DFT results

amorphous form of InGaZnO₄, O atom (bonded to 1 In and 2 Ga; 3.85 Å from the defect) at interstitial H (charge -1; as H on metal; nearest metals Zn at 1.6 Å, In at 2.1 Å, Zn at 2.8 Å, In at 3.0 Å and Ga at 3.3 Å) by r2SCAN meta-GGA (remark: not checked against measurements; a learned potential made the glass; usually not the lowest form at this charge; without the cell's charged background, about 0.2 eV higher per unit of positive charge; with the core hole its sign may differ) => initial-state O 1s core-level binding energy shift relative to the O average in the defect-free film 0.14 eV, initial-state chemical shift of the O 1s XPS binding energy from the same atom's defect-free value 0.04 eV